ZrTiP2O (space group C2/m) by r2SCAN+D3(BJ) → formation energy -1.7 eV per atom
ordered In0.75Ga0.25Sb0.5As1.5 (space group P3m1) by GGA-PBEsol → formation energy 0.0 eV per atom
Ca2NF (space group R-3m) by rev-vdW-DF2 (remark: doubtful: it includes the strain energy of another functional's geometry) → formation energy -2.2 eV per atom
ZnCdSi2P3As (space group P1) by HSE06 hybrid DFT (remark: doubtful: it includes the strain energy of another functional's geometry) → formation energy -0.3 eV per atom
Ge5SSe2Te2 (space group R3m) by GGA-PBEsol → formation energy -0.2 eV per atom
Sc2InSe (space group R-3m) by r2SCAN+SOC → formation energy -1.2 eV per atom
NaCaCdAs (space group F-43m) by SCAN+rVV10 → formation energy -0.6 eV per atom
LaNiAl3 (space group I4mm) by optB88-vdW → formation energy -0.6 eV per atom